At the PET-MAD-S 1.6 (machine-learned potential) level, ordered Hf₀.₅Zr₀.₅N in P6̄m2 (uniaxial [0001] strain of +2.4%) (remark: without LO-TO splitting) shows a top zone-centre optical mode of 614 cm-1. According to PET-OMat-S (machine-learned potential), Cd₂GeO₆W in R3 (remark: without LO-TO splitting) has a top zone-centre optical mode of 779 cm-1.